crystal; symmetry; system; theory; remark; result; expt.
(11-20) CuPt-ordered Ga0.5Al0.5As surface; -; 8.0 Å film; PBEsol; -; E_vac − E_CBM 4.21 eV; -
YCBr; -; two-dimensional crystal; PBE; -; electronic DOS in a window of about ±0.4 eV centered on the Fermi energy 0.257 states/eV per atom; -
YAlSc2In2N6; C2; -; PBEsol; doubtful; hole effective mass (harmonic mean over directions) 0.774 m₀; -
(110) zincblende Si0.5Ge0.5 surface; F-43m; 11.8 Å film, hydrogen-capped; HSE06@PBE; -; E_vac − E_CBM 3.20 eV; -
Fe2O3; R-3c; -; PBEsol; -; formation energy from the elements -1.25 eV per atom; formation enthalpy -822.54 kJ/mol (hematite, 298 K)
1T-platinum(IV) selenide; -; Te_Se, 1 in 18; PBE+D3(BJ); -; "unit-cell edge length a 3.786 angstrom; unit cell dimension c 4.864 angstrom; doped-site bond distance d_avg, averaged over the 3 nearest neighbours 2.634 angstrom; change in average atomic volume 1.511 %"; -
W2ReS6; Cm; -; PBE+D3(BJ); -; electronic DOS in a window of about ±0.2 eV centered on the Fermi energy 0.454 states/eV per atom; -
(11-20) EuSrAsI surface; R3m; 4.5 Å film; HSE06; -; maximum local spin moment 6.745 μB; -